Relaxed structures from a DFT study of atomic Cl adsorbed on Ni/Si-terminated NiSi(111) precovered with 2.6 PF3 per nm²

They can include metastable forms and reference structures, such as a clean host or a free molecule. Learned potentials proposed many of the starting structures, and made any amorphous part.

A slab (ClF9Ni42P3Si48), relaxed in rev-vdW-DF2 with the first 51 atoms held:
103
Lattice="12.2077 0 0 -3.6401 9.4845 0 0 0 25" pbc="T T F"
Si 10.925 0.632 6
Si 5.643 3.794 6
Si 0.36 6.955 6
Ni 10.224 2.833 6.214
Ni 4.942 5.995 6.214
Ni -0.341 9.156 6.214
Si 5.426 0.475 6.349
Si 0.144 3.637 6.349
Si 7.069 6.798 6.349
Si 1.746 1.488 6.425
Si 8.671 4.65 6.425
Si 3.389 7.811 6.425
Ni 3.874 2.291 6.56
Ni -1.409 5.453 6.56
Ni 5.516 8.614 6.56
Si 8.455 1.331 6.774
Si 3.172 4.492 6.774
Si -2.11 7.654 6.774
Ni 6.365 2.25 7.511
Ni 1.083 5.412 7.511
Ni 8.008 8.573 7.511
Ni -0.119 1.743 7.78
Ni 6.806 4.905 7.78
Ni 1.523 8.066 7.78
Si 9.998 2.662 8.517
Si 4.716 5.824 8.517
Si -0.567 8.985 8.517
Ni 2.372 1.702 8.731
Ni 9.297 4.863 8.731
Ni 4.015 8.025 8.731
Si 6.102 0.357 8.942
Si 4.499 2.505 8.866
Si 0.82 3.518 8.942
Si -0.783 5.667 8.866
Si 7.745 6.68 8.942
Si 6.142 8.828 8.866
Ni 8.229 1.16 9.077
Ni 2.947 4.321 9.077
Ni -2.336 7.483 9.077
Si 0.603 0.2 9.291
Si 7.528 3.361 9.291
Si 2.246 6.522 9.291
Ni 10.721 1.119 10.028
Ni 5.438 4.28 10.028
Ni 0.156 7.441 10.028
Ni 4.236 0.612 10.296
Ni -1.046 3.773 10.296
Ni 5.879 6.934 10.296
Si 2.147 1.531 11.033
Si 9.072 4.692 11.033
Si 3.789 7.854 11.033
Ni 1.437 3.719 11.22
Ni 8.367 6.887 11.224
Ni 6.696 0.571 11.271
Si 8.856 1.366 11.393
Si 5.157 2.394 11.403
Si 3.583 4.534 11.389
Si -0.12 5.542 11.44
Si -1.692 7.714 11.403
Si 6.804 8.7 11.445
Ni 2.024 6.308 11.544
Ni 0.381 0.001 11.562
Ni 7.308 3.164 11.559
Si -0.319 2.219 11.859
Si 6.606 5.386 11.853
Si 1.317 8.526 11.867
Ni 2.863 0.012 12.627
Ni 9.793 3.154 12.575
Ni 4.511 6.319 12.578
Ni 3.275 2.642 12.775
Ni -2.014 5.811 12.798
Ni 4.904 8.964 12.813
Si 6.526 0.323 13.646
Ni 5.727 2.512 13.597
Si 1.283 3.505 13.596
Si 8.199 6.664 13.602
Ni 0.442 5.72 13.653
Ni 7.365 8.873 13.656
Si 0.917 0.084 13.9
Si 7.843 3.21 13.887
Si 2.568 6.411 13.85
Si 9.465 1.238 13.966
Si 4.172 4.388 13.954
Si -1.11 7.577 13.984
Ni -0.53 1.952 14.209
Si -1.134 4.235 14.218
Ni 6.389 5.084 14.188
Si 5.797 7.379 14.231
Ni 1.112 8.281 14.219
Si 4.084 1.104 14.299
Cl 3.444 1.57 16.261
P -0.515 2.036 16.32
P 6.414 5.079 16.297
P 1.271 8.074 16.329
F 1.879 6.713 16.855
F 6.58 3.698 17.039
F 7.563 5.87 17.037
F -0.169 0.719 17.115
F 10.377 2.417 17.111
F 0.474 3.017 17.06
F 5.192 5.624 17.136
F 2.217 9.044 17.136
F 0.015 8.095 17.28

A slab (ClF9Ni42P3Si48), relaxed in rev-vdW-DF2 with the first 51 atoms held:
103
Lattice="12.2077 0 0 -3.6401 9.4845 0 0 0 25" pbc="T T F"
Si 10.925 0.632 6
Si 5.643 3.794 6
Si 0.36 6.955 6
Ni 10.224 2.833 6.214
Ni 4.942 5.995 6.214
Ni -0.341 9.156 6.214
Si 5.426 0.475 6.349
Si 0.144 3.637 6.349
Si 7.069 6.798 6.349
Si 1.746 1.488 6.425
Si 8.671 4.65 6.425
Si 3.389 7.811 6.425
Ni 3.874 2.291 6.56
Ni -1.409 5.453 6.56
Ni 5.516 8.614 6.56
Si 8.455 1.331 6.774
Si 3.172 4.492 6.774
Si -2.11 7.654 6.774
Ni 6.365 2.25 7.511
Ni 1.083 5.412 7.511
Ni 8.008 8.573 7.511
Ni -0.119 1.743 7.78
Ni 6.806 4.905 7.78
Ni 1.523 8.066 7.78
Si 9.998 2.662 8.517
Si 4.716 5.824 8.517
Si -0.567 8.985 8.517
Ni 2.372 1.702 8.731
Ni 9.297 4.863 8.731
Ni 4.015 8.025 8.731
Si 6.102 0.357 8.942
Si 4.499 2.505 8.866
Si 0.82 3.518 8.942
Si -0.783 5.667 8.866
Si 7.745 6.68 8.942
Si 6.142 8.828 8.866
Ni 8.229 1.16 9.077
Ni 2.947 4.321 9.077
Ni -2.336 7.483 9.077
Si 0.603 0.2 9.291
Si 7.528 3.361 9.291
Si 2.246 6.522 9.291
Ni 10.721 1.119 10.028
Ni 5.438 4.28 10.028
Ni 0.156 7.441 10.028
Ni 4.236 0.612 10.296
Ni -1.046 3.773 10.296
Ni 5.879 6.934 10.296
Si 2.147 1.531 11.033
Si 9.072 4.692 11.033
Si 3.789 7.854 11.033
Ni 1.438 3.719 11.221
Ni 8.367 6.887 11.225
Ni 6.696 0.571 11.272
Si 8.856 1.365 11.394
Si 5.157 2.394 11.402
Si 3.583 4.533 11.389
Si -0.12 5.543 11.437
Si -1.692 7.714 11.403
Si 6.804 8.701 11.444
Ni 2.024 6.308 11.544
Ni 0.381 0 11.562
Ni 7.309 3.164 11.558
Si -0.319 2.218 11.859
Si 6.606 5.385 11.853
Si 1.317 8.525 11.867
Ni 2.864 0.011 12.627
Ni 9.794 3.153 12.574
Ni 4.512 6.318 12.576
Ni 3.277 2.64 12.776
Ni -2.012 5.809 12.797
Ni 4.904 8.963 12.814
Si 6.527 0.32 13.647
Ni 5.729 2.511 13.595
Si 1.287 3.501 13.596
Ni 0.445 5.716 13.649
Si 8.201 6.66 13.603
Ni 7.367 8.871 13.655
Si 0.918 0.082 13.899
Si 7.844 3.208 13.886
Si 2.57 6.407 13.851
Si 9.466 1.237 13.967
Si 4.173 4.387 13.954
Si -1.109 7.575 13.982
Ni -0.528 1.949 14.211
Si -1.129 4.231 14.212
Ni 6.391 5.081 14.189
Si 5.8 7.375 14.226
Ni 1.113 8.277 14.22
Si 4.088 1.101 14.297
Cl 3.454 1.567 16.262
P -0.504 2.031 16.321
P 6.413 5.078 16.298
P 1.265 8.063 16.329
F 1.858 6.694 16.854
F 6.59 3.699 17.041
F 7.552 5.881 17.04
F -0.145 0.717 17.114
F 10.389 2.404 17.118
F 0.482 3.018 17.056
F 5.183 5.613 17.133
F 2.216 9.023 17.142
F 0.006 8.092 17.276

A slab (ClF9Ni42P3Si48), relaxed in rev-vdW-DF2 with the first 51 atoms held:
103
Lattice="12.2077 0 0 -3.6401 9.4845 0 0 0 25" pbc="T T F"
Si 10.925 0.632 6
Si 5.643 3.794 6
Si 0.36 6.955 6
Ni 10.224 2.833 6.214
Ni 4.942 5.995 6.214
Ni -0.341 9.156 6.214
Si 5.426 0.475 6.349
Si 0.144 3.637 6.349
Si 7.069 6.798 6.349
Si 1.746 1.488 6.425
Si 8.671 4.65 6.425
Si 3.389 7.811 6.425
Ni 3.874 2.291 6.56
Ni -1.409 5.453 6.56
Ni 5.516 8.614 6.56
Si 8.455 1.331 6.774
Si 3.172 4.492 6.774
Si -2.11 7.654 6.774
Ni 6.365 2.25 7.511
Ni 1.083 5.412 7.511
Ni 8.008 8.573 7.511
Ni -0.119 1.743 7.78
Ni 6.806 4.905 7.78
Ni 1.523 8.066 7.78
Si 9.998 2.662 8.517
Si 4.716 5.824 8.517
Si -0.567 8.985 8.517
Ni 2.372 1.702 8.731
Ni 9.297 4.863 8.731
Ni 4.015 8.025 8.731
Si 6.102 0.357 8.942
Si 4.499 2.505 8.866
Si 0.82 3.518 8.942
Si -0.783 5.667 8.866
Si 7.745 6.68 8.942
Si 6.142 8.828 8.866
Ni 8.229 1.16 9.077
Ni 2.947 4.321 9.077
Ni -2.336 7.483 9.077
Si 0.603 0.2 9.291
Si 7.528 3.361 9.291
Si 2.246 6.522 9.291
Ni 10.721 1.119 10.028
Ni 5.438 4.28 10.028
Ni 0.156 7.441 10.028
Ni 4.236 0.612 10.296
Ni -1.046 3.773 10.296
Ni 5.879 6.934 10.296
Si 2.147 1.531 11.033
Si 9.072 4.692 11.033
Si 3.789 7.854 11.033
Ni 1.439 3.715 11.229
Ni 6.698 0.558 11.275
Ni 8.347 6.91 11.283
Si 8.849 1.365 11.405
Si 5.168 2.386 11.44
Si 3.586 4.511 11.407
Si -0.111 5.538 11.43
Si -1.701 7.709 11.394
Si 6.789 8.723 11.417
Ni 0.375 0.004 11.565
Ni 7.311 3.168 11.588
Ni 2.028 6.311 11.552
Si 6.62 5.373 11.764
Si -0.323 2.224 11.857
Si 1.32 8.525 11.87
Ni 4.482 6.299 12.536
Ni 9.792 3.144 12.589
Ni -0.775 9.482 12.621
Ni 3.283 2.64 12.794
Ni -1.997 5.786 12.797
Ni 4.909 8.951 12.83
Si 1.297 3.479 13.61
Ni 0.459 5.691 13.638
Ni 7.389 8.8 13.619
Si 6.527 0.315 13.654
Ni 5.735 2.527 13.661
Si 8.201 6.548 13.674
Si 0.919 0.054 13.89
Si 2.591 6.374 13.877
Si -1.092 7.548 13.941
Si 9.472 1.214 13.959
Si 7.862 3.219 13.963
Si 4.217 4.393 14.035
Ni 6.416 5.008 13.961
Si 5.839 7.243 14.099
Ni -0.525 1.908 14.198
Si -1.109 4.202 14.215
Ni 1.108 8.253 14.22
Si 4.095 1.086 14.296
Cl 3.475 1.541 16.268
P -0.538 1.97 16.306
P 1.082 7.962 16.322
P 5.488 7.471 16.367
F 1.483 6.519 16.832
F 5.147 8.879 16.968
F 11.955 0.627 17.091
F 10.362 2.386 17.096
F 0.479 2.9 17.073
F 4.456 6.586 17.142
F 6.785 7.14 17.171
F -0.229 8.092 17.191
F 2.068 8.784 17.246

A slab (ClF9Ni42P3Si48), relaxed in rev-vdW-DF2 with the first 51 atoms held:
103
Lattice="12.2077 0 0 -3.6401 9.4845 0 0 0 25" pbc="T T F"
Si 10.925 0.632 6
Si 5.643 3.794 6
Si 0.36 6.955 6
Ni 10.224 2.833 6.214
Ni 4.942 5.995 6.214
Ni -0.341 9.156 6.214
Si 5.426 0.475 6.349
Si 0.144 3.637 6.349
Si 7.069 6.798 6.349
Si 1.746 1.488 6.425
Si 8.671 4.65 6.425
Si 3.389 7.811 6.425
Ni 3.874 2.291 6.56
Ni -1.409 5.453 6.56
Ni 5.516 8.614 6.56
Si 8.455 1.331 6.774
Si 3.172 4.492 6.774
Si -2.11 7.654 6.774
Ni 6.365 2.25 7.511
Ni 1.083 5.412 7.511
Ni 8.008 8.573 7.511
Ni -0.119 1.743 7.78
Ni 6.806 4.905 7.78
Ni 1.523 8.066 7.78
Si 9.998 2.662 8.517
Si 4.716 5.824 8.517
Si -0.567 8.985 8.517
Ni 2.372 1.702 8.731
Ni 9.297 4.863 8.731
Ni 4.015 8.025 8.731
Si 6.102 0.357 8.942
Si 4.499 2.505 8.866
Si 0.82 3.518 8.942
Si -0.783 5.667 8.866
Si 7.745 6.68 8.942
Si 6.142 8.828 8.866
Ni 8.229 1.16 9.077
Ni 2.947 4.321 9.077
Ni -2.336 7.483 9.077
Si 0.603 0.2 9.291
Si 7.528 3.361 9.291
Si 2.246 6.522 9.291
Ni 10.721 1.119 10.028
Ni 5.438 4.28 10.028
Ni 0.156 7.441 10.028
Ni 4.236 0.612 10.296
Ni -1.046 3.773 10.296
Ni 5.879 6.934 10.296
Si 2.147 1.531 11.033
Si 9.072 4.692 11.033
Si 3.789 7.854 11.033
Ni 1.437 3.719 11.22
Ni 8.367 6.887 11.225
Ni 6.696 0.571 11.271
Si 8.856 1.366 11.393
Si 5.157 2.393 11.403
Si 3.583 4.533 11.389
Si -0.12 5.543 11.438
Si -1.692 7.713 11.403
Si 6.805 8.701 11.445
Ni 2.024 6.308 11.544
Ni 0.381 0 11.562
Ni 7.308 3.164 11.559
Si -0.319 2.218 11.859
Si 6.606 5.386 11.853
Si 1.317 8.526 11.867
Ni 2.864 0.011 12.627
Ni 9.793 3.153 12.574
Ni 4.512 6.318 12.577
Ni 3.276 2.641 12.776
Ni -2.013 5.81 12.798
Ni 4.904 8.964 12.813
Si 6.527 0.323 13.646
Ni 5.727 2.513 13.597
Si 1.286 3.502 13.597
Si 8.199 6.662 13.602
Ni 0.444 5.717 13.651
Ni 7.366 8.872 13.655
Si 0.918 0.082 13.899
Si 7.843 3.21 13.887
Si 2.57 6.409 13.85
Si 9.465 1.238 13.967
Si 4.173 4.388 13.954
Si -1.109 7.575 13.983
Ni -0.529 1.95 14.211
Si -1.131 4.231 14.211
Ni 6.39 5.084 14.189
Si 5.797 7.378 14.23
Ni 1.113 8.278 14.219
Si 4.087 1.101 14.298
Cl 3.454 1.571 16.261
P -0.507 2.031 16.322
P 6.411 5.088 16.298
P 1.267 8.064 16.328
F 1.865 6.697 16.852
F 6.591 3.713 17.046
F 7.549 5.897 17.036
F -0.151 0.716 17.114
F 10.385 2.404 17.116
F 0.479 3.017 17.059
F 5.181 5.623 17.131
F 2.217 9.026 17.14
F 0.009 8.09 17.276
